Calculated properties

When the (110) surface of SrCa5Zn4 (P4/mmm) (10.4 Å film) is calculated with HSE06 (remark: doubtful: it includes the strain energy of another functional's geometry), the surface energy γ is 0.6 J/m².